Computed values

compound  symmetry  case  method  remark  near-Fermi-level density of states (DOS, window half-width ≈ 0.4 eV) [states/eV per atom]
Ti-Cu compound Ti₃Cu  P4/mmm  Cu_Ti⁰ defect (next to 4 Cu and 8 Ti), 32-atom cell  r2SCAN+rVV10  doubtful: the average over energy may be far from the value at the Fermi level itself, and can even change the other way  0.973